Compound  Symmetry  Method  ab-plane effective electron mass [m0]  Electron mass parallel to the c-axis [m0]
CdIn2CrCl6  I4/m  r2SCAN+U+rVV10  1.2  1.1